Ga2B3P5 [Imm2] was studied in HSE06@PBE, where its calculated direct band gap equals 1.526 eV.
Within r²SCAN, ordered Ge0.5Sn0.5S2 [I-4] is found to have a calculated direct band gap of 2.607 eV.
Within TPSS, Bi2ScAlO6 [P4/mmm] (at 4 GPa) is found to have a calculated direct band gap of 1.110 eV.
Experiment gives LiNbO3 (R3c) a smallest direct gap of 3.9 eV (single crystal, 298 K, direct transition). Within GW (G0W0 from PBE), ferroelectric LiNbO3 [R3c] is found to have a calculated direct band gap of 5.033 eV.